Simulation summary

At the DFT-PBEsol level, tetragonal CoCu(100) (space group #129) (7.1 Å thick film) shows an average nearest-neighbor distance ⟨d_NN⟩ of 2.381 Å, a slab thickness between the outermost nuclei of 5.380 Å and a shortest interatomic distance of 2.311 Å.

At the DFT-r2SCAN level, the (010) surface of HfZr2Rh2NiAl3 (space group Amm2) (6.1 Å film) shows an average nearest-neighbor distance ⟨d_NN⟩ of 2.560 Å, a slab thickness between the outermost nuclei of 4.561 Å and a shortest interatomic distance of 2.430 Å.

According to DFT-r2SCAN, orthorhombic MgY3Pd2CuAl2(110) (space group #38) (5.7 Å thick film) has an average nearest-neighbor distance ⟨d_NN⟩ of 2.649 Å, a slab thickness between the outermost nuclei of 4.924 Å and a shortest interatomic distance of 2.463 Å.

According to DFT-HSE06, tetragonal K2CdGeSe4(001) (space group #121) (10.2 Å thick film) has an average nearest-neighbor distance ⟨d_NN⟩ of 2.630 Å, a slab thickness between the outermost nuclei of 9.588 Å and a shortest interatomic distance of 2.331 Å.